DFT results

Within DFT-r2SCAN, 21R-SiC (R3m) is found to have an E_f of -0.36 eV atom⁻¹. Experiment gives SiC (β, F-43m) a formation enthalpy of -65 kJ/mol (298.15 K).

CoZnRhO4 (#91) was studied in PBE+U, where its unit cell dimension a equals 6.070 angstrom and its lattice constant c equals 8.517 angstrom.

Sn5MgO6 (P4mm) (+0.75% biaxial strain in the (001) plane) was studied in rev-vdW-DF2, where its calculated smallest valence-to-conduction band gap at the same k-point equals 1.531 eV.

An isolated sheet of Sr2CoO2I2 was studied in RPBE+U, where its largest atomic spin magnetic moment equals 2.692 μB.